Within PBEsol, AlCo2La2Si [No. 99] is found to have an average DOS within approximately ±0.2 eV of the Fermi level of 0.651 states/eV per atom.

BaNiO3 [No. 186] ((0001)-plane biaxial strain: -1%) was studied in PBEsol, where its lattice strain perpendicular to the (0001) planes equals 0.248 %.

Within r²SCAN+rVV10, HfZrS4 [P2/m] (-0.8% biaxial strain in the (001) plane) is found to have a calculated energy gap of 1.1 eV.

Within PBEsol, BaPbTe2 [No. 160] is found to have an average volume per atom of 38 Å³ per atom.

AlCuInLiS4 [No. 82] was studied in PET-OMAD-S+D3(BJ) (machine-learned potential), where its C44 equals 28.55 GPa, its highest Gamma-point phonon wavenumber of the calculated cell equals 461.2 1/cm, its Voigt-Reuss-Hill Poisson ratio ν_VRH equals 0.344, its polycrystalline longitudinal elastic wave velocity vl equals 5.093 km s⁻¹, its polycrystalline transverse sound velocity equals 2.483 km s⁻¹ and its Debye temperature from elastic wave velocities equals 309.7 K.

Cr2S6V [No. 162] was studied in PBEsol+DMFT, where its largest local d moment surviving at long times in the paramagnet equals 2.561 μB and its largest instantaneous d-electron local moment equals 2.946 μB.

MoNb3 [No. 63] was studied in PBEsol, where its average DOS within approximately ±0.2 eV of the Fermi level equals 1.045 states/eV per atom, its Hill shear modulus equals 41.34 GPa, its Young's modulus E in the Hill approximation equals 116.2 GPa, its Voigt-Reuss-Hill Poisson ratio ν_VRH equals 0.406, its polycrystalline longitudinal elastic wave velocity vl equals 5.316 km s⁻¹ and its polycrystalline transverse sound velocity equals 2.115 km s⁻¹.

Within PBEsol, Br3ClCsCu2Tl [No. 1] is found to have a calculated energy gap of 2.5 eV.

Within PBEsol, BaCa2OSb2Sr [No. 107] ((001)-plane biaxial strain: -1.2%) is found to have an average volume per atom of 28 Å³ per atom.

BCuPt2 [No. 74] was studied in HSE12s, where its calculated energy gap equals 0.0 eV.

Rh5Al [P4/mmm] was studied in HSE06, where its calculated energy gap equals 0.0 eV.

ordered Mg0.75Hg0.25Se [No. 215] (cell parameters taken from Mg3HgS4) was studied in HSE06, where its calculated energy gap equals 2.8 eV.

Within PBEsol, FeV3 [No. 223] ((001)-plane biaxial strain: -0.75%) is found to have an average volume per atom of 12 Å³ per atom.

MoPd4 [No. 166] ((0001)-plane biaxial strain: +1.5%) was studied in r2SCAN, where its unit cell dimension a equals 2.805 Å, its c equals 33.61 Å, its crystal density equals 11.35 g/cm³, its mean NN distance equals 2.749 Å, its shortest Mo nearest-neighbour distance equals 2.721 Å and its longest center-to-vertex distance in the Mo coordination polyhedron equals 2.805 Å.

Within r2SCAN, chalcopyrite AgAlSe2 (+2% strain applied along the [001] axis) (remark: without LO-TO splitting) is found to have a highest-frequency Γ mode without LO–TO splitting of 357 1/cm.

ordered CdTe0.5S0.5 [No. 115] was studied in PBEsol, where its highest Gamma-point phonon wavenumber of the calculated cell equals 251.8 1/cm and its ΔE_mix vs. F-43m CdTe and F-43m CdS equals 37.92 meV/atom.

AuGa2La3 [No. 123] ((001)-plane biaxial strain: -1.5%) was studied in PBEsol, where its average DOS within approximately ±0.2 eV of the Fermi level equals 0.915 states/eV per atom, its ΔE vs. the undeformed cell equals 2.226 meV/atom and its average in-plane stress (σxx + σyy)/2 (tensile > 0) equals -0.633 GPa.

GaHf2Zn [No. 38] was studied in HSE06, where its average DOS within approximately ±0.2 eV of the Fermi level equals 0.490 states/eV per atom and its mean magnitude of the group velocity on the Fermi surface equals 5.955 10⁵ m/s.

Y5ScC4 [C2/m] was studied in HISS, where its average DOS within approximately ±0.4 eV of the Fermi level equals 0.212 states/eV per atom and its ΔE_mix vs. P-3m1 Y3C2 and P-3m1 Sc3C2 equals 33.84 meV/atom.

Within HSE06, Mg2ZnO3 [Cmcm] (remark: doubtful: it includes the strain energy of another functional's geometry) is found to have a formation energy of -2.4 eV per atom.

Within PBEsol, Hg2MgS3 [No. 71] (cell parameters taken from MgCd2S3) is found to have a lowest optical phonon frequency at Γ (imaginary shown as negative) of 49.38 1/cm.

ordered Ba0.5Sr0.5WO4 [No. 82] was studied in PET-OMAD-S (machine-learned potential), where its average volume per atom equals 15 Å³ per atom.

Within PET-OMAD-S (machine-learned potential), LaAu4Zn [F-43m] (remark: without LO-TO splitting) is found to have a highest-frequency Γ mode without LO–TO splitting of 209 1/cm.

Within HSE06, Al2B2GaN5 [No. 8] (under +1.8% shear between [001] and [010]) is found to have a calculated energy gap of 4.3 eV.